DFT results

| Formula | Space group | System | Method | Result |
|---|---|---|---|---|
| tetragonal ZrGe₂O₆ | P4₂/mnm, tetragonal | temperature: 300 | DFT (r2SCAN) | c-axis κ_lat at 300 K from first-principles Boltzmann transport (r²SCAN) 10.81 W/m·K |
| rhombohedral Pd₃Sb₂Te₂ | R3̄m, rhombohedral | - | rev-vdW-DF2 | volume per atom 23.4 Å^3/atom |
| monoclinic Rb₂Mg₃Te₄ | Pm, monoclinic | - | DFT (r2SCAN) | high-frequency dielectric constant ε_∞ 4.52 |
| rhombohedral Hf₂CO | R3̄m, rhombohedral | - | DFT (r2SCAN) | modulus of elasticity in shear 124 GPa; Young's modulus 314 GPa |
| monoclinic BaSi(PO₄)₂ | C2/m, monoclinic | (201) surface plane | DFT (r2SCAN) | surface energy per unit area 0.82 J/m^2 |
| monoclinic LiYMgMoN₄ | Pc, monoclinic | - | DFT (r2SCAN) | total magnetic moment per atom 0.00 μB per atom |
| rhombohedral Li₃PbSb₃Te₇ | R3, rhombohedral | temperature: 600, bands: hse06, carriers: electrons, doping: 19 | phonons at Γ and the response to a field (r2SCAN) | effective POP energy 16 meV |
| orthorhombic CaScAlSi₂ | Pnma, orthorhombic | - | DFT (r2SCAN) | ρ(300 K) for 8 nm × 8 nm wire from r2SCAN 57.4 μΩ cm |
| trigonal Bi₆CdTe₄ | P3m1, trigonal | (0001) surface plane | r2SCAN+rVV10 | surface energy per unit area 0.19 J/m^2 |
| cubic Hf₃WN₆ | Ia3̄, cubic | - | DFT (r2SCAN) | crystal density 10.94 g/cm3; E_hull (compound itself excluded from the hull) 36 meV/atom; cohesive energy 7.02 eV atom⁻¹ |
| cubic Sr₃Al₂Si₃O₁₂ | Ia3̄d, cubic | (100) surface plane | DFT (r2SCAN) | surface energy per unit area 1.24 J/m^2 |
| LaZnO2F | Pnma | (121) surface | DFT (r2SCAN) | surface energy per unit area 0.73 J/m^2 |